DFT results

Formula & Space group & Case & Method & Remark & Result & lab value \\
\hline
CdHgZnS$_{3}$ & P2$_{1}$, monoclinic & (100) surface plane, 18.1 Å film & HSE06 & - & conduction band minimum below the vacuum level 4.26 eV & - \\
MgGa$_{2}$SnN$_{4}$ & Pm, monoclinic & - & r2SCAN & - & lattice constant a 5.346 Å; unit-cell parameter b 3.295 Å; c 5.731 Å & - \\
1T-niobium ditelluride & P-3m1, trigonal & two-dimensional crystal, 2 layers & HISS & - & theoretical band gap 0.00 eV & bulk NbTe2 (phase not stated): band gap = 0 eV (metallic, no gap) \\
Yb$_{3}$LuO$_{4}$Cl$_{4}$ & Pm, monoclinic & - & HSE06+D3(BJ) & 4f levels left out & theoretical band gap 6.04 eV & - \\